DFT results

tetragonal Au4TeO5 (I4mm, no. 107) was studied in r2SCAN meta-GGA (remark: doubtful), where its formation energy equals -0.2 eV per atom.
monoclinic C7H8As2O2 (Cc, no. 9) was studied in r²SCAN+rVV10 (remark: doubtful: it includes the strain energy of another functional's geometry), where its formation energy equals -0.1 eV per atom.
CaPdPtGe2 (I-4m2) was studied in AM05, where its formation energy equals -0.7 eV per atom.
Within r2SCAN meta-GGA, rhombohedral InAsF6 (R-3, no. 148) is found to have a formation energy of -2.3 eV per atom.
Within HSE06 hybrid DFT, hexagonal intermetallic ScAuSn (P-62m, no. 189) is found to have a formation energy of -0.7 eV per atom.
trigonal HfTiSnS6 (hafnium titanium tin sulfide) (P3m1, no. 156) was studied in HSE06 hybrid DFT (remark: doubtful: it includes the strain energy of another functional's geometry), where its formation energy equals -1.2 eV per atom.
monoclinic LaRuPbSi (lanthanum ruthenium lead silicide) (P21/m, no. 11) was studied in HSE06 hybrid DFT, where its formation energy equals -0.8 eV per atom.
tetragonal intermetallic IrAl8 (I4/mmm, no. 139) was studied in DFT (PBEsol), where its formation energy equals -0.2 eV per atom.
Within PET-MAD-S 1.6 (machine-learned potential), orthorhombic SrLuF5 (strontium lutetium fluoride) (Immm, no. 71) is found to have a formation energy of -4.2 eV per atom.
Within MACE-MPA-0 (machine-learned potential), orthorhombic intermetallic TaTiCo3Al3 (Pmm2, no. 25) is found to have a formation energy of -0.3 eV per atom.
triclinic C10H12As2O4 (P-1, no. 2) was studied in rVV10, where its formation energy equals -0.3 eV per atom.
stannite copper cadmium germanium selenide was studied in HSE06 hybrid DFT, where its formation energy equals -0.5 eV per atom.
Sn2TiS2Se4 (P3m1) was studied in DFT-LDA (remark: doubtful: it includes the strain energy of another functional's geometry), where its formation energy equals -0.7 eV per atom.
RhAgF6 (R-3) was studied in TM (remark: doubtful: it includes the strain energy of another functional's geometry), where its formation energy equals -1.4 eV per atom.
orthorhombic Pb2CdSnS4 (lead cadmium tin sulfide) (Imm2, no. 44) was studied in DFT (PBEsol), where its formation energy equals -0.5 eV per atom.
Within DFT (PBEsol), K2PdO2 (Cmc21) is found to have a formation energy of -1.1 eV per atom.
YIn3AlN5 (R3m) was studied in r2SCAN meta-GGA, where its formation energy equals -0.6 eV per atom.
orthorhombic MoTeSe (Pmn21, no. 31) was studied in DFT-LDA, where its formation energy equals -0.2 eV per atom.
MgGa2GeO6 (R-3) was studied in DFT (PBEsol), where its formation energy equals -2.1 eV per atom.
Within PET-OMat-S (machine-learned potential), NaGeBiTe3 (P3m1) is found to have a formation energy of -0.4 eV per atom.
Within HSE06 hybrid DFT, cubic Cd3PbTe4 (cadmium lead telluride) (Pm-3m, no. 221) is found to have a formation energy of -0.4 eV per atom.
Within PET-MAD-S 1.6 (machine-learned potential), monoclinic TiMo3As8 (titanium molybdenum arsenide) (Pm, no. 6) is found to have a formation energy of -0.2 eV per atom.
Within MS0, tetragonal Mn2Co4SiGe (P4/mmm, no. 123) (remark: doubtful: it includes the strain energy of another functional's geometry) is found to have a formation energy of -0.5 eV per atom.
Within HSE06 hybrid DFT, tetragonal intermetallic Sc3Au2Ga (P4/mmm, no. 123) (remark: doubtful: it includes the strain energy of another functional's geometry) is found to have a formation energy of -0.8 eV per atom.
Cu3IrIn8 (Pm-3m) was studied in HSE06 hybrid DFT, where its formation energy equals -0.1 eV per atom.
Within BLYP, orthorhombic intermetallic YAg3Al2 (Cmmm, no. 65) (remark: doubtful: it includes the strain energy of another functional's geometry) is found to have a formation energy of -0.3 eV per atom.
orthorhombic K2PdS2 (potassium palladium sulfide) (Pbam, no. 55) was studied in rSCAN (remark: doubtful: it includes the strain energy of another functional's geometry), where its formation energy equals -1.0 eV per atom.
trigonal PbHg5S2Te4 (P3m1, no. 156) was studied in DFT (PBEsol), where its formation energy equals -0.1 eV per atom.
Within LAK, tetragonal TaZrTi2O8 (tantalum zirconium titanium oxide) (P422, no. 89) is found to have a formation energy of -3.3 eV per atom.
tetragonal intermetallic W5Ta (P4/mmm, no. 123) was studied in rMS-RPBEl, where its formation energy equals -0.1 eV per atom.
Within DFT (PBEsol), wurtzite GeC (P63mc) is found to have a formation energy of 0.4 eV per atom.
Experiment gives HfB2 (P6/mmm) a formation enthalpy of -80 kcal/mol (298 K). AlB2-type HfB2 (P6/mmm) was studied in PET-OMAD-S (machine-learned potential), where its formation energy equals -1.0 eV per atom.